1. GaFe7 (space group I4/mmm), neutral vacancy on the iron sublattice (site 3 of 3), 32-atom supercell: DFT (r2SCAN) avg. 1NN radial relaxation around the defect (+ outward, − inward) -0.052 Å, maximum host-atom displacement 0.164 Å
2. TaWMo2N4 (space group C2), neutral N vacancy (next to 3 Mo, 2 Ta and 1 W), 24-atom cell: DFT (r2SCAN) avg. 1NN radial relaxation around the defect (+ outward, − inward) -0.009 Å, maximum host-atom displacement 0.089 Å
3. Ga4AgIr3La2 (space group P-4m2), neutral vacancy on the gallium sublattice (site 2 of 3), 30-atom supercell: DFT (r2SCAN) avg. 1NN radial relaxation around the defect (+ outward, − inward) -0.050 Å, maximum host-atom displacement 0.119 Å
4. ordered ZnS0.375Se0.25Te0.375 (space group Pm), neutral vacancy on the tellurium sublattice (site 3 of 3), 32-atom supercell: DFT-PBEsol avg. 1NN radial relaxation around the defect (+ outward, − inward) -0.105 Å, maximum host-atom displacement 0.847 Å
5. Fe4Mn8Y (space group I4/mmm), neutral vacancy on the manganese sublattice (10-fold site), 26-atom supercell: DFT (r2SCAN) avg. 1NN radial relaxation around the defect (+ outward, − inward) -0.020 Å, maximum host-atom displacement 0.136 Å
6. ordered In0.375Ga0.125Al0.5As (space group Pm), neutral vacancy on the aluminum sublattice (site 1 of 4), 32-atom supercell: DFT (r2SCAN) avg. 1NN radial relaxation around the defect (+ outward, − inward) -0.102 Å, maximum host-atom displacement 0.325 Å
7. Nb2PtS4Se2 (space group C2/m), neutral vacancy on the niobium sublattice, 27-atom supercell: r²SCAN+rVV10 avg. 1NN radial relaxation around the defect (+ outward, − inward) -0.124 Å, maximum host-atom displacement 1.495 Å
8. RhMgSr2O6 (space group I4/m), neutral vacancy on the oxygen sublattice (6-fold site), 30-atom supercell: DFT (r2SCAN) (remark: not the ground state) avg. 1NN radial relaxation around the defect (+ outward, − inward) 0.146 Å, maximum host-atom displacement 0.245 Å